Simulation summary

C13H10BrNO2 (P-1, triclinic) | r²SCAN+rVV10 | ⟨V_Bader⟩(C): 9.0 Å^3 | ⟨V_Bader⟩(H): 6.3 Å^3 | ⟨V_Bader⟩(O): 16.1 Å^3 | ⟨V_Bader⟩(N): 22.9 Å^3 | ⟨V_Bader⟩(Br): 34.5 Å^3
Pd5Sb2 (P63cm) | r2SCAN | ⟨V_Bader⟩(Pd): 16.7 Å^3 | ⟨V_Bader⟩(Sb): 17.7 Å^3
MnSiF6 (P21/c, monoclinic) | r²SCAN+U | ⟨V_Bader⟩(Mn): 10.1 Å^3 | ⟨V_Bader⟩(Si): 2.3 Å^3 | ⟨V_Bader⟩(F): 14.1 Å^3
YFe2Al10 (Cmcm) | r2SCAN | ⟨V_Bader⟩(Y): 15.4 Å^3 | ⟨V_Bader⟩(Fe): 27.1 Å^3 | ⟨V_Bader⟩(Al): 13.0 Å^3
La6SbTe5 (C2/m, monoclinic) | r²SCAN+rVV10 | ⟨V_Bader⟩(La): 24.8 Å^3 | ⟨V_Bader⟩(Sb): 43.9 Å^3 | ⟨V_Bader⟩(Te): 42.9 Å^3
Sc2Ni4Zn3 (Cmce, orthorhombic) | r2SCAN | ⟨V_Bader⟩(Sc): 11.2 Å^3 | ⟨V_Bader⟩(Ni): 15.2 Å^3 | ⟨V_Bader⟩(Zn): 14.2 Å^3
K2YUTe4 (P2/m, monoclinic) | r²SCAN+rVV10 | ⟨V_Bader⟩(K): 22.3 Å^3 | ⟨V_Bader⟩(Y): 16.8 Å^3 | ⟨V_Bader⟩(U): 24.5 Å^3 | ⟨V_Bader⟩(Te): 50.6 Å^3
Zr7Ni3 (P63mc, hexagonal) | r2SCAN | ⟨V_Bader⟩(Zr): 18.4 Å^3 | ⟨V_Bader⟩(Ni): 22.2 Å^3
Y6ZnSe5 (C2/m, monoclinic) | r2SCAN | ⟨V_Bader⟩(Y): 16.4 Å^3 | ⟨V_Bader⟩(Zn): 32.8 Å^3 | ⟨V_Bader⟩(Se): 32.1 Å^3
C16H11ClN2O4 (P-1) | r²SCAN+rVV10 | ⟨V_Bader⟩(C): 9.7 Å^3 | ⟨V_Bader⟩(H): 5.5 Å^3 | ⟨V_Bader⟩(O): 17.3 Å^3 | ⟨V_Bader⟩(N): 10.7 Å^3 | ⟨V_Bader⟩(Cl): 27.2 Å^3
Ca4Te3 (R-3m) | r²SCAN+rVV10 | ⟨V_Bader⟩(Ca): 23.2 Å^3 | ⟨V_Bader⟩(Te): 49.6 Å^3
RbMgInO3 (Cmcm) | r2SCAN | ⟨V_Bader⟩(Rb): 22.4 Å^3 | ⟨V_Bader⟩(Mg): 5.0 Å^3 | ⟨V_Bader⟩(In): 12.9 Å^3 | ⟨V_Bader⟩(O): 15.9 Å^3
C16H15 (P-1, triclinic) | r²SCAN+rVV10 | ⟨V_Bader⟩(C): 9.8 Å^3 | ⟨V_Bader⟩(H): 7.2 Å^3
PbBiO2At (I4mm, tetragonal) | r2SCAN | ⟨V_Bader⟩(Pb): 24.0 Å^3 | ⟨V_Bader⟩(Bi): 20.9 Å^3 | ⟨V_Bader⟩(O): 13.9 Å^3 | ⟨V_Bader⟩(At): 44.5 Å^3
GeVTe4 (Cmc21, orthorhombic) | r²SCAN+rVV10 | ⟨V_Bader⟩(Ge): 18.5 Å^3 | ⟨V_Bader⟩(V): 11.7 Å^3 | ⟨V_Bader⟩(Te): 34.4 Å^3
Ca4PdN (C2/c, monoclinic) | r2SCAN | ⟨V_Bader⟩(Ca): 18.2 Å^3 | ⟨V_Bader⟩(Pd): 55.4 Å^3 | ⟨V_Bader⟩(N): 23.5 Å^3